Simulation summary

Formula, Case, Method, Remark, Log10 of the uptake rate on Ru(0001) over that on crystalline HfO2 (150 °C), Log10 of the uptake rate on Ru(0001) over that on crystalline HfO2 (250 °C), Log10 of the uptake rate on Ru(0001) over that on crystalline HfO2 (350 °C)
"bare Ru(0001) versus hydroxylated monoclinic HfO2(-111), with 2.3 terminal OH and 2.3 bridging OH per nm²", "initial uptake of bis(ethylcyclopentadienyl)ruthenium with no inhibitor, P_prec = 10 Pa", transition-state theory on rev-vdW-DF2//r2SCAN+rVV10 (no better than guessing on published processes), "this method missed its lab check on sticking probabilities; first steps on ideal surfaces, not a film's selectivity; this approach missed its lab check on selectivity; uptake on Ru(0001) may be too high; uptake on crystalline HfO2 may be too high", 19.3, 15.7, 13.9